First-principles data

| Crystal | Symmetry | System | Method | Remark | Result |
|---|---|---|---|---|---|
| cubic BAs | F-43m, No. 216 | vacant boron site (VB), lowest-energy configuration for each charge state | DD-r2SCAN | the spin is unsure; not checked against measurements | relaxation volume (charge 0) -0.2 Å³; slope of the formation energy with tensile biaxial strain in the (001) plane (charge 0) 3 meV/%; slope of the formation energy with tensile strain under uniaxial stress along [110] (charge 0) 2 meV/% |
| amorphous gallium zinc oxide with an atomic Ga:Zn ratio of 1:1 | - | Zn atom (bonded to 4 O; 3.80 Å from the defect) at an O vacancy (charge 0; the missing O was bonded to 2 Ga and 2 Zn; nearest metals Zn at 1.7 Å, Ga at 1.8 Å, Ga at 1.8 Å, Zn at 2.6 Å and Zn at 3.1 Å) | HSE06 on r2SCAN geometries | such values missed their lab check; a learned potential made the glass | quadrupole coupling C_Q of ⁶⁷Zn -18.5 MHz |
| Ti solute diffusion in the bcc Mo lattice | - | - | DFT (r2SCAN) | this method missed its lab check | activation energy including any defect formation 4.56 eV |
| Cu(111) (clean surface) | - | reaction [C4H9S]* + HfCp(NMe2)3 → NMe2* + [C4H9S]Hf(C5H5)(NMe2)2 (HfCp(NMe2)3 = (cyclopentadienyl)tris(dimethylamido)hafnium) at a full inhibitor layer of butanethiol (bound by BuSH → C4H9S* + ½ H2; 6.1 per nm²), in-plane cell area 1.48 nm², pressure of the gas 10 Pa | transition-state theory on r2SCAN+rVV10 | not checked against measurements; a structure isn't fully relaxed; a surface atom is drawn up, over an unknown barrier; an inhibitor lifts off the surface, over an unknown barrier; from a constrained structure, not a true saddle; the final products' energy is unknown; with estimated vibrations | log10 of the net rate per site in s⁻¹, ignoring competing reactions (150 °C) -41.4; log10 of the net rate per site in s⁻¹, ignoring competing reactions (250 °C) -34.0; log10 of the net rate per site in s⁻¹, ignoring competing reactions (350 °C) -28.9 |